Simulation summary

PBE run on HfO4Sn [Cmmm], (010) slab, 10.4 Å film finished: E_vac − E_VBM = 6.97 eV